Q: What does DFT (PBE) give for nitrogen incorporated on the oxygen sublattice (NO) in eta-carbide-type Pd2Zr4O (site fraction 1/4)?
A: The density of states within about 0.4 eV of the Fermi energy is 0.952 states/eV per atom.

Task: estimate the hybrid DFT (HSE06) result for gold incorporated on the zinc sublattice (AuZn) in trigonal ZnMg2S3 in P-3m1 (site fraction 1/4) (remark: doubtful: a missing or small moment may come from starting with too little spin, or none).
Answer: calculated widest DOS gap near the Fermi level E_F 0.697 eV, calculated energy separation between the highest filled and lowest empty states 0.000 eV, total spin magnetic moment of the cell 0.000 μ_B and maximum atom-resolved spin moment 0.000 μ_B

Task: estimate the PBE+D3 result for a (010) slab of orthorhombic lithium indium diselenide (thickness t = 8.6 Å).
Answer: E_vac − E_VBM 6.0 eV

Task: estimate the DFT-LDA result for a (010) slab of orthorhombic InSb (indium antimonide) in Pmmn (thickness t = 11.7 Å).
Answer: density of states within about 0.2 eV of the Fermi energy 0.437 states/eV per atom

Task: estimate the DFT (PBE) result for rhombohedral ScSbSe2Te in R3m.
Answer: electron effective mass m* 0.55 m_e

Task: estimate the PET-OMat-S (machine-learned potential) result for Co4Cu3Ag in P-6m2.
Answer: elastic modulus C44 43.73 GPa, maximum zone-centre vibrational frequency of the computational cell 278.9 cm⁻¹ and excess enthalpy over a mechanical mixture of P-6m2 CoAg and P-6m2 CoCu 25.82 meV per atom

Task: estimate the DFT-LDA result for a sheet of Sb6STe8 in C2/m (2 layers).
Answer: hole eff. mass (directional harmonic avg.) 0.215 m_e

Q: What does DFT (r2SCAN) give for monoclinic Al6PSb3As2 in Pm?
A: The average bond length from As to its 4 closest atoms is 2.499 angstrom and the average bond length from Sb to its 4 closest atoms is 2.631 angstrom.